compound	space group	case	functional	remark	substitution energy [eV]
zincblende indium(III) arsenide	#216	Ag_{In} center, on 1 of 16 sublattice sites	DFT (r2SCAN)	doubtful	1.98